Computed values

r2SCAN run on Ta2N3Cl in C2/m, no. 12 finished: D_calc = 7.64 g cm⁻³, energy relative to the most stable decomposition products = 86 meV/atom, cohesive energy Ec = 6.51 eV/atom
r2SCAN run on Bi2GeO5 in Cmc21, no. 36 finished: D_calc = 8.09 g cm⁻³, energy relative to the most stable decomposition products = 9 meV/atom, cohesive energy Ec = 4.36 eV/atom
r2SCAN run on Be3ZnLi2B2O8 in P-4, no. 81 finished: D_calc = 3.53 g cm⁻³, energy relative to the most stable decomposition products = 56 meV/atom, cohesive energy Ec = 5.74 eV/atom
r²SCAN+rVV10 run on Hg4InGa7O16 in Pmc21 finished: D_calc = 8.19 g cm⁻³, energy relative to the most stable decomposition products = 44 meV/atom, cohesive energy Ec = 4.18 eV/atom
r2SCAN run on Ta3C2 in R-3m finished: D_calc = 14.77 g cm⁻³, energy relative to the most stable decomposition products = 1 meV/atom, cohesive energy Ec = 8.53 eV/atom, total density of states (TDOS) at EF = 0.25 per eV per atom
r2SCAN run on In7Pd3 in Im-3m, no. 229 finished: D_calc = 8.69 g cm⁻³, energy relative to the most stable decomposition products = -24 meV/atom, cohesive energy Ec = 3.37 eV/atom, total density of states (TDOS) at EF = 0.17 per eV per atom
r²SCAN+rVV10 run on SrNiTeO6 in P312 finished: D_calc = 5.23 g cm⁻³, energy relative to the most stable decomposition products = -45 meV/atom, cohesive energy Ec = 4.65 eV/atom
r²SCAN+rVV10 run on CuSi2N3 in Cmc21 finished: D_calc = 4.56 g cm⁻³, energy relative to the most stable decomposition products = 123 meV/atom, cohesive energy Ec = 5.61 eV/atom
r2SCAN run on Li2SrSiO4 in I-42m finished: D_calc = 3.62 g cm⁻³, cohesive energy Ec = 5.51 eV/atom
r2SCAN run on Al2ZnNi in P4/mmm, no. 123 finished: D_calc = 5.47 g cm⁻³, cohesive energy Ec = 3.59 eV/atom, total density of states (TDOS) at EF = 0.42 per eV per atom
r2SCAN run on Sn2In5CdO12 in R3, no. 146 finished: D_calc = 7.18 g cm⁻³, energy relative to the most stable decomposition products = 53 meV/atom, cohesive energy Ec = 4.41 eV/atom, total density of states (TDOS) at EF = 0.05 per eV per atom
r2SCAN run on W5VB3 in Cm, no. 8 finished: D_calc = 15.43 g cm⁻³, energy relative to the most stable decomposition products = 44 meV/atom, cohesive energy Ec = 7.37 eV/atom, total density of states (TDOS) at EF = 0.55 per eV per atom
r2SCAN run on Mo2NbBC in Cmcm, no. 63 finished: D_calc = 8.51 g cm⁻³, energy relative to the most stable decomposition products = 118 meV/atom, cohesive energy Ec = 6.69 eV/atom, total density of states (TDOS) at EF = 0.36 per eV per atom
r2SCAN run on Ti2ZrGaBiPb3O12 in P42mc, no. 105 finished: D_calc = 7.98 g cm⁻³, energy relative to the most stable decomposition products = 49 meV/atom, cohesive energy Ec = 5.47 eV/atom
r2SCAN run on Os4YSi2 in P42/mnm, no. 136 finished: D_calc = 13.83 g cm⁻³, energy relative to the most stable decomposition products = 42 meV/atom, cohesive energy Ec = 7.08 eV/atom, total density of states (TDOS) at EF = 0.56 per eV per atom
r2SCAN run on BeCa2N2 in I4/mmm, no. 139 finished: D_calc = 2.69 g cm⁻³, energy relative to the most stable decomposition products = -31 meV/atom, cohesive energy Ec = 4.65 eV/atom
r2SCAN run on Cr4ZnSe3S in P-31m, no. 162 finished: D_calc = 5.53 g cm⁻³, energy relative to the most stable decomposition products = 165 meV/atom, cohesive energy Ec = 3.43 eV/atom, total density of states (TDOS) at EF = 0.33 per eV per atom
r2SCAN run on Ta2Ni2RuSi in Cmcm finished: D_calc = 12.52 g cm⁻³, energy relative to the most stable decomposition products = 59 meV/atom, cohesive energy Ec = 6.53 eV/atom, total density of states (TDOS) at EF = 0.83 per eV per atom
r2SCAN run on ReWZr in Imma, no. 74 finished: D_calc = 14.23 g cm⁻³, energy relative to the most stable decomposition products = 2 meV/atom, cohesive energy Ec = 7.36 eV/atom, total density of states (TDOS) at EF = 0.56 per eV per atom
r2SCAN run on CoTa8Si3 in P4/nnc, no. 126 finished: D_calc = 13.88 g cm⁻³, energy relative to the most stable decomposition products = -37 meV/atom, cohesive energy Ec = 7.42 eV/atom, total density of states (TDOS) at EF = 0.47 per eV per atom
r2SCAN run on Al3NiY3Si2 in P-62m, no. 189 finished: D_calc = 4.54 g cm⁻³, energy relative to the most stable decomposition products = -14 meV/atom, cohesive energy Ec = 4.89 eV/atom, total density of states (TDOS) at EF = 0.40 per eV per atom
r2SCAN run on TlInTeO6 in P321 finished: D_calc = 7.75 g cm⁻³, energy relative to the most stable decomposition products = -8 meV/atom, cohesive energy Ec = 3.92 eV/atom
r²SCAN+rVV10 run on Cd2Ba3Sb2F4 in I4/mmm, no. 139 finished: D_calc = 6.04 g cm⁻³, energy relative to the most stable decomposition products = 10 meV/atom, cohesive energy Ec = 4.31 eV/atom
r2SCAN run on zinc-blende magnesium sulfide finished: D_calc = 2.06 g cm⁻³, cohesive energy Ec = 3.98 eV/atom [observed: MgS (Fm-3m): density = 2.68 g/cm³ (pycnometry), cohesive energy = 4 eV per atom (from formation heats)]
r2SCAN run on FeMnV2 in Fm-3m, no. 225, non-spin-polarized finished: D_calc = 7.65 g cm⁻³, cohesive energy Ec = 4.33 eV/atom, total density of states (TDOS) at EF = 1.062 per eV per atom
r2SCAN run on Zr3Te in I-4 finished: D_calc = 7.25 g cm⁻³, energy relative to the most stable decomposition products = -20 meV/atom, cohesive energy Ec = 5.41 eV/atom, total density of states (TDOS) at EF = 0.70 per eV per atom
r2SCAN run on WTi2B2 in Cmmm, no. 65 finished: D_calc = 8.68 g cm⁻³, energy relative to the most stable decomposition products = 68 meV/atom, cohesive energy Ec = 6.60 eV/atom, total density of states (TDOS) at EF = 0.64 per eV per atom
r²SCAN+rVV10 run on tellurium trioxide (TeO3) in P42/mnm, no. 136 finished: D_calc = 6.23 g cm⁻³, energy relative to the most stable decomposition products = 44 meV/atom, cohesive energy Ec = 3.73 eV/atom [observed: TeO3 (amorphous): density = 5075 kg/m³]
r2SCAN run on Ta2CuNaO6 in P42/nmc, no. 137 finished: D_calc = 8.13 g cm⁻³, energy relative to the most stable decomposition products = 60 meV/atom, cohesive energy Ec = 6.35 eV/atom
r2SCAN run on BeGeN2 in Pmc21, no. 26 finished: D_calc = 4.93 g cm⁻³, energy relative to the most stable decomposition products = -168 meV/atom, cohesive energy Ec = 5.06 eV/atom
r2SCAN run on Hf3ScN4 in Pm-3m, no. 221 finished: D_calc = 11.49 g cm⁻³, energy relative to the most stable decomposition products = 7 meV/atom, cohesive energy Ec = 7.29 eV/atom, total density of states (TDOS) at EF = 0.26 per eV per atom
r2SCAN run on ZnNi5Si2 in Cmmm, no. 65 finished: D_calc = 7.97 g cm⁻³, energy relative to the most stable decomposition products = 73 meV/atom, cohesive energy Ec = 4.65 eV/atom, total density of states (TDOS) at EF = 0.55 per eV per atom